Simulation summary

Task: estimate the DFT (PBEsol) result for ordered Si0.5Ge0.25Sn0.25 (P3m1, trigonal) (uniaxial strain ε = +0.8% along [11-20]).
Answer: electronic density of states near the Fermi level (within about 0.2 eV) 0.065 states/eV per atom, E(ε) − E(0) 0.439 meV atom⁻¹ and applied uniaxial stress (σ > 0 for tension) 0.841 GPa

Q: What does RPBE give for HgCdAsCl (R3m, rhombohedral) (under 1 GPa)?
A: The electronic density of states near the Fermi level (within about 0.2 eV) is 0.134 states/eV per atom.

Task: estimate the PBE+rVV10L result for antifluorite SnMg2.
Answer: electronic density of states near the Fermi level (within about 0.2 eV) 0.103 states/eV per atom

Task: estimate the DFT (PBEsol) result for SnSi2 (Imma) (+3% shear strain between [100] and [001]).
Answer: electronic density of states near the Fermi level (within about 0.2 eV) 0.129 states/eV per atom, E(ε) − E(0) 3.461 meV atom⁻¹ and τ 1.488 GPa

Q: What does DFT (r2SCAN) give for Sn2Cu3Ni3 (P-6m2, hexagonal)?
A: The electronic density of states near the Fermi level (within about 0.2 eV) is 0.495 states/eV per atom.

Q: What does DFT (PBEsol) give for CsCl-type SiRu (Pm-3m, cubic) ((001) in-plane biaxial strain of +1.6%, no out-of-plane cell relaxation)?
A: The electronic density of states near the Fermi level (within about 0.2 eV) is 0.126 states/eV per atom, the E(ε) − E(0) is 12.77 meV atom⁻¹ and the mean biaxial stress (tension positive) is 10.03 GPa.

Task: estimate the DFT (r2SCAN) result for In2AsBi (P-4m2, tetragonal).
Answer: electronic density of states near the Fermi level (within about 0.2 eV) 0.398 states/eV per atom and average Fermi velocity 10.29 10⁵ m/s

Task: estimate the DFT (PBE) result for NiPtGeSi (P2_1, monoclinic) (uniaxial strain ∥ [100]: -2.25%, transverse dimensions constant).
Answer: electronic density of states near the Fermi level (within about 0.2 eV) 0.430 states/eV per atom, E(ε) − E(0) 5.195 meV atom⁻¹ and applied uniaxial stress (σ > 0 for tension) -5.044 GPa

Task: estimate the DFT (PBEsol) result for 1T-LiTiSe2 (P-3m1).
Answer: electronic density of states near the Fermi level (within about 0.2 eV) 0.563 states/eV per atom, average Fermi velocity 3.494 10⁵ m/s, direction-averaged Drude plasma frequency 3.538 eV, Drude plasma frequency for light polarized in the basal plane 4.109 eV, Drude plasma energy ħω_p along the c axis 1.945 eV and directionally averaged resistivity–mean free path product 15.36 10⁻¹⁶ Ω m²

Task: estimate the DFT (PBEsol) result for AlB2-type VB2 (P6/mmm, hexagonal) (uniaxial strain ε = +1.6% along [1-100]).
Answer: electronic density of states near the Fermi level (within about 0.2 eV) 0.394 states/eV per atom, average Fermi velocity 5.021 10⁵ m/s, E(ε) − E(0) 3.873 meV atom⁻¹ and applied uniaxial stress (σ > 0 for tension) 10.05 GPa

Task: estimate the rev-vdW-DF2 result for WNbS4 (P-6m2).
Answer: electronic density of states near the Fermi level (within about 0.2 eV) 0.434 states/eV per atom

Q: What does DFT (PBEsol) give for TiN (-1% (110) biaxial strain)?
A: The electronic density of states near the Fermi level (within about 0.2 eV) is 0.396 states/eV per atom, the average Fermi velocity is 7.397 10⁵ m/s, the E(ε) − E(0) is 3.611 meV atom⁻¹ and the mean biaxial stress (tension positive) is -6.418 GPa.

Task: estimate the r2SCAN+SOC result for a sheet of NbWS2Se2 (+0.75% biaxial strain in its plane).
Answer: electronic density of states near the Fermi level (within about 0.2 eV) 0.479 states/eV per atom

Q: What does DFT (PBEsol) give for Mo6O (P-31m, trigonal)?
A: The electronic density of states near the Fermi level (within about 0.2 eV) is 0.881 states/eV per atom.

Q: What does LAK give for AlIn2NSb2 (I-4m2, tetragonal) (-3% (001) biaxial strain) (remark: doubtful)?
A: The electronic density of states near the Fermi level (within about 0.2 eV) is 0.278 states/eV per atom and the E(ε) − E(0) is 13.59 meV atom⁻¹.

Task: estimate the optB88-vdW result for Pd3CoGe2Si2 (Pm, monoclinic) (under 6 GPa).
Answer: electronic density of states near the Fermi level (within about 0.2 eV) 0.300 states/eV per atom